Al$_{6}$MoTi in C2/m, #12, Pb substituting for Mo (Pb$_{\mathrm{Mo}}$), 1 of 6 replaced by DFT (PBEsol) => N(E) within ~0.4 eV of E$_{F}$ 0.364 states/eV per atom
TaW2N3 in R32, Ti substituting for Ta, under +2% of biaxial strain in the (0001) plane, 1 in 4 by r2SCAN meta-GGA => N(E) within ~0.4 eV of E$_{F}$ 0.431 states/eV per atom
Ta$_{6}$CN$_{2}$ in P312, #149, neutral Ta vacancy (V$_{\mathrm{Ta}}$), supercell of 27 atoms by DFT (PBEsol) => N(E) within ~0.4 eV of E$_{F}$ 0.376 states/eV per atom
Ti3HfCN3 in P4/mmm, neutral Ti-on-Hf antisite, 32-atom cell by DFT (PBEsol) => N(E) within ~0.4 eV of E$_{F}$ 0.386 states/eV per atom
TaC (tantalum carbide) in P6$_{3}$mc, #186, neutral C interstitial (C$_{\mathrm{i}}$), supercell of 36 atoms by revPBE => N(E) within ~0.4 eV of E$_{F}$ 0.381 states/eV per atom
SrZrNi4P4 in C2/m, neutral O interstitial, 30-atom cell by r2SCAN meta-GGA => N(E) within ~0.4 eV of E$_{F}$ 0.339 states/eV per atom
D0a Ni$_{3}$Nb by optB88-vdW => N(E) within ~0.4 eV of E$_{F}$ 0.658 states/eV per atom
NiPdSi$_{2}$ in Pmc2$_{1}$, #26 by r2SCAN meta-GGA => N(E) within ~0.4 eV of E$_{F}$ 0.262 states/eV per atom
Si$_{4}$C$_{3}$Ge in Pm, #6 by PW91 => N(E) within ~0.4 eV of E$_{F}$ 0.126 states/eV per atom
fcc titanium by revTPSS => N(E) within ~0.4 eV of E$_{F}$ 1.671 states/eV per atom
Sn$_{6}$CuAu$_{5}$ in R$\bar{3}$, #148, neutral N interstitial (N$_{\mathrm{i}}$), supercell of 24 atoms by optB86b-vdW => N(E) within ~0.4 eV of E$_{F}$ 0.369 states/eV per atom
Cd3SeTe2 in C2, neutral Te vacancy, 24-atom cell by DFT (PBE) (remark: doubtful: the average over energy may be far from the value at the Fermi level itself, and can even change the other way) => N(E) within ~0.4 eV of E$_{F}$ 0.024 states/eV per atom
SiSn in P3m1, #156, Sb substituting for Sn (Sb$_{\mathrm{Sn}}$) (site 1 of 3), 1 of 12 replaced by DFT (PBE) (remark: doubtful) => N(E) within ~0.4 eV of E$_{F}$ 0.245 states/eV per atom
Ti2SiGe in Pmmm, neutral Ti-on-Si antisite, under -1.2% of biaxial strain in the (100) plane (on the ordered crystal's own axes), 32-atom cell by r2SCAN meta-GGA => N(E) within ~0.4 eV of E$_{F}$ 0.672 states/eV per atom
TaTiSi$_{4}$ in Amm2, #38 by r2SCAN+SOC => N(E) within ~0.4 eV of E$_{F}$ 0.378 states/eV per atom
PbCa$_{6}$Sr in P4/mmm, #123, neutral Pb interstitial (Pb$_{\mathrm{i}}$), supercell of 32 atoms by DFT (PBEsol) => N(E) within ~0.4 eV of E$_{F}$ 0.865 states/eV per atom
Ru$_{3}$YB$_{2}$ in Cmmm, #65, (10$\bar{1}$0) biaxial strain, ε$_{∥}$ = -1.6% by r2SCAN meta-GGA => N(E) within ~0.4 eV of E$_{F}$ 0.612 states/eV per atom
HfZr2TiN4 in Pmm2 by DFT (PBEsol) => N(E) within ~0.4 eV of E$_{F}$ 0.345 states/eV per atom
PtPd2Ni in R3m by DFT (PBEsol) (remark: doubtful) => N(E) within ~0.4 eV of E$_{F}$ 1.366 states/eV per atom
Nb$_{3}$Ta$_{3}$C$_{4}$P$_{2}$ in R32, #155 by DFT-LDA => N(E) within ~0.4 eV of E$_{F}$ 0.505 states/eV per atom
Ga$_{2}$In$_{2}$AsSb$_{3}$ in R3m, #160 by r2SCAN+SOC => N(E) within ~0.4 eV of E$_{F}$ 0.057 states/eV per atom
NbTaN in P31m, #157, S substituting for N (S$_{\mathrm{N}}$) (site 1 of 2), 1 of 9 replaced by DFT-LDA => N(E) within ~0.4 eV of E$_{F}$ 0.476 states/eV per atom
TaWS4 in P-3m1, neutral S-on-W antisite, 36-atom cell by PBE+D3(BJ) => N(E) within ~0.4 eV of E$_{F}$ 0.419 states/eV per atom
HfSiTe (hafnium silicon telluride) in P4/nmm, #129, Zr substituting for Hf (Zr$_{\mathrm{Hf}}$), doped with 25% zirconium by PBE+D3(BJ) => N(E) within ~0.4 eV of E$_{F}$ 0.203 states/eV per atom
WSiC$_{2}$ in R3m, #160, Ga substituting for Si (Ga$_{\mathrm{Si}}$), 1 of 7 replaced by DFT (PBEsol) => N(E) within ~0.4 eV of E$_{F}$ 0.373 states/eV per atom
Mn3PdTe4 in C2/m, Ni substituting for Mn (next to 2 Mn and 6 Te), 1 in 12 by DFT (PBE) => N(E) within ~0.4 eV of E$_{F}$ 0.537 states/eV per atom, spin polarization ratio near the Fermi energy 12.24 %, total spin magnetic moment of the cell 17.81 μB, maximum spin magnetic moment on a single atom 3.880 μB
WHfO$_{4}$ in P$\bar{1}$, #2 by DFT-LDA => N(E) within ~0.4 eV of E$_{F}$ 0.465 states/eV per atom
MoVS2Se2 in P-6m2 by PBE+D3(BJ) => N(E) within ~0.4 eV of E$_{F}$ 0.384 states/eV per atom, spin polarization ratio near the Fermi energy -26.24 %, maximum spin magnetic moment on a single atom 0.684 μB
GeSi$_{5}$C$_{5}$Sn in P3m1, #156, neutral Si vacancy (V$_{\mathrm{Si}}$) (site 2 of 5), supercell of 36 atoms by GFN1-xTB (tight binding) => N(E) within ~0.4 eV of E$_{F}$ 0.242 states/eV per atom
Mg$_{2}$Li in P$\bar{3}$m1, #164, Ag substituting for Mg (Ag$_{\mathrm{Mg}}$) (next to 12 Mg), 1 of 16 replaced by DFT (PBE) => N(E) within ~0.4 eV of E$_{F}$ 0.437 states/eV per atom
ReTiSi in P$\bar{6}$2m, #189, neutral Re antisite on the Si site (Re$_{\mathrm{Si}}$) (6-fold site), supercell of 27 atoms by DFT (PBE) => N(E) within ~0.4 eV of E$_{F}$ 0.391 states/eV per atom
Hf3Zr2N5 in C2/m, neutral N vacancy (next to 3 Hf and 3 Zr), 30-atom cell by r2SCAN meta-GGA => N(E) within ~0.4 eV of E$_{F}$ 0.330 states/eV per atom